DFT results

[HSE06 on r2SCAN geometries] amorphous oxide with a metal composition of In:Ga:Zn = 3:2:1, O atom (bonded to 1 In, 1 Ga and 1 Zn; to 1 In, 1 Ga and 2 Zn without the defect; 3.68 Å from the defect) at interstitial H (charge +1; as a hydroxyl; nearest metals Ga at 2.5 Å, In at 2.6 Å, Ga at 2.6 Å, In at 2.7 Å and In at 2.8 Å) (remark: such values missed their lab check; a learned potential made the glass): quadrupole coupling C_Q of ¹⁷O = 4.60 MHz
[LAK on r2SCAN geometries] a-Ga-Zn-O (cation ratio Ga:Zn = 1:5), O atom (bonded to 4 Zn; to 5 Zn without the defect; 3.18 Å from the defect) at an O vacancy holding one H (charge +1; as H on metal; the missing O was bonded to 1 Ga and 2 Zn; nearest metals Zn at 1.7 Å, Zn at 1.9 Å, Ga at 2.4 Å, Zn at 2.8 Å and Zn at 2.8 Å) (remark: such values missed their lab check; a learned potential made the glass): quadrupole coupling C_Q of ¹⁷O = 4.11 MHz
[HSE06 on r2SCAN geometries] amorphous oxide with a metal composition of In:Ga:Zn = 1:4:1, O atom (bonded to 3 Ga at 1.83 to 1.93 Å), defect-free quenched configuration #7 (remark: such values missed their lab check; a learned potential made the glass): quadrupole coupling C_Q of ¹⁷O = 6.29 MHz
[HSE06 on r2SCAN geometries] a-In-Ga-O (cation ratio In:Ga = 1:5), O atom (bonded to 1 In and 2 Ga; 2.16 Å from the defect) at interstitial H (charge +1; as a hydroxyl; nearest metals Ga at 2.3 Å, In at 2.6 Å, Ga at 2.7 Å, In at 2.9 Å and In at 2.9 Å) (remark: such values missed their lab check; a learned potential made the glass): quadrupole coupling C_Q of ¹⁷O = 4.42 MHz